Computed values

Compound	Symmetry	System	Theory	Result
copper metavanadate	P-1, No. 2	-2% uniaxial strain along [001]	HSE06	distance from oxygen to the furthest atom in its first coordination sphere 1.958 Å
CF-type monocalcium aluminate	-	-3% biaxial strain in the (001) plane	r2SCAN	distance from oxygen to the furthest atom in its first coordination sphere 2.004 Å; strain component in the direction normal to (001) 1.983 %
ScBiO4	Cmmm	at 4 GPa	HSE06	distance from oxygen to the furthest atom in its first coordination sphere 2.110 Å; relative volume change -2.234 %
M'-lutetium tantalate	P2/c, No. 13	+1.5% biaxial strain in the (010) plane	r2SCAN	distance from oxygen to the furthest atom in its first coordination sphere 1.985 Å; strain component in the direction normal to (010) -1.656 %
low-temperature orthorhombic lanthanum cuprate	-	-1.5% uniaxial strain along [010]	r2SCAN	distance from oxygen to the furthest atom in its first coordination sphere 2.745 Å; average lateral strain 0.539 %
Sc2TaNbO8	Pnc2	at 4 GPa	r2SCAN	distance from oxygen to the furthest atom in its first coordination sphere 2.148 Å; relative volume change -1.798 %
AsOFCl2	P21/c	at 2 GPa	r²SCAN+D3(BJ)	distance from oxygen to the furthest atom in its first coordination sphere 1.618 Å; relative volume change -11.94 %
C17H15NO4	P1	at 6 GPa	HSE06+D3	distance from oxygen to the furthest atom in its first coordination sphere 1.230 Å; relative volume change -19.92 %
IrLaBa₂O₆	C2/m, No. 12	+1% biaxial strain in the (001) plane	r2SCAN	distance from oxygen to the furthest atom in its first coordination sphere 1.979 Å; strain component in the direction normal to (001) -1.205 %
C7H8O2Te	P-1	at 2 GPa	r²SCAN+D3(BJ)	distance from oxygen to the furthest atom in its first coordination sphere 1.426 Å; relative volume change -11.33 %
C₁₂H₈O₂S	C2/c, No. 15	at 1 GPa	HSE06+D3	distance from oxygen to the furthest atom in its first coordination sphere 1.434 Å; relative volume change -6.899 %
strontium orthostannate	P2₁/c, No. 14	+1.6% uniaxial strain along [010]	r2SCAN	distance from oxygen to the furthest atom in its first coordination sphere 1.985 Å; average lateral strain -0.445 %
C₆H₄F₈N₂O₆	P-1, No. 2	-1.5% uniaxial strain along [100]	HSE06+D3	distance from oxygen to the furthest atom in its first coordination sphere 1.424 Å
C₂I₄O₂Pt₂	C2/c, No. 15	-0.8% biaxial strain in the (010) plane	r²SCAN+D3(BJ)	distance from oxygen to the furthest atom in its first coordination sphere 1.137 Å; strain component in the direction normal to (010) 0.957 %
AgNCO	Cmcm	at 4 GPa	r²SCAN+D3(BJ)	distance from oxygen to the furthest atom in its first coordination sphere 1.241 Å; relative volume change -11.48 %
Ti₂Ca₃O₇	Cmc2₁, No. 36	-	r2SCAN	distance from oxygen to the furthest atom in its first coordination sphere 1.999 Å
C₂₂H₁₄N₂O₂S	C2/c, No. 15	-0.8% biaxial strain in the (100) plane	r²SCAN+D3(BJ)	distance from oxygen to the furthest atom in its first coordination sphere 1.434 Å; strain component in the direction normal to (100) 0.552 %
NOCl	Pnma	at 4 GPa	HSE06+D3	distance from oxygen to the furthest atom in its first coordination sphere 1.114 Å; relative volume change -19.38 %
cesium diuranate	C2/m, No. 12	+1.5% biaxial strain in the (001) plane	r2SCAN	distance from oxygen to the furthest atom in its first coordination sphere 2.345 Å; strain component in the direction normal to (001) -1.462 %
C7H6ClN3O4S2	P1	+0.5% biaxial strain in the (001) plane	HSE06+D3	distance from oxygen to the furthest atom in its first coordination sphere 1.427 Å
Ta3NbO10	Cm	at 4 GPa	r2SCAN	distance from oxygen to the furthest atom in its first coordination sphere 2.194 Å; relative volume change -1.669 %
ZrO2	Pnma	at 3 GPa	PBEsol	distance from oxygen to the furthest atom in its first coordination sphere 2.111 Å; relative volume change -2.382 %
VTiMnO₄	Cm, No. 8	+1.6% biaxial strain in the (010) plane	PBEsol	distance from oxygen to the furthest atom in its first coordination sphere 2.136 Å; strain component in the direction normal to (010) -1.190 %
AuSb₃O₆	P2/m, No. 10	at 10 GPa	PBEsol	distance from oxygen to the furthest atom in its first coordination sphere 2.353 Å; relative volume change -10.70 %
Ge₂N₂O	Cmc2₁, No. 36	-0.75% uniaxial strain along [100]	HSE06	distance from oxygen to the furthest atom in its first coordination sphere 1.749 Å; average lateral strain 0.147 %
HfO3	Cmcm	+0.5% biaxial strain in the (010) plane	r²SCAN+D3(BJ)	distance from oxygen to the furthest atom in its first coordination sphere 2.182 Å; strain component in the direction normal to (010) -0.419 %
γ-TaNO	-	-0.8% biaxial strain in the (100) plane	HSE06	distance from oxygen to the furthest atom in its first coordination sphere 1.963 Å; strain component in the direction normal to (100) 0.845 %
orthorhombic molybdenum(VI) oxide	-	+1.6% biaxial strain in the (100) plane	r²SCAN+rVV10	distance from oxygen to the furthest atom in its first coordination sphere 1.964 Å; strain component in the direction normal to (100) -2.091 %
Gd2S3-type yttria	Pnma, No. 62	-	HSE06	distance from oxygen to the furthest atom in its first coordination sphere 2.688 Å
VTi₃O₈	Immm, No. 71	+1.5% biaxial strain in the (100) plane	r2SCAN	distance from oxygen to the furthest atom in its first coordination sphere 1.998 Å; strain component in the direction normal to (100) -1.064 %
CHN₅O₃	Cc, No. 9	-	HSE06+D3	distance from oxygen to the furthest atom in its first coordination sphere 1.218 Å
BiNbO4	Cmc21	-0.75% biaxial strain in the (001) plane	HSE06	distance from oxygen to the furthest atom in its first coordination sphere 2.302 Å; strain component in the direction normal to (001) 0.630 %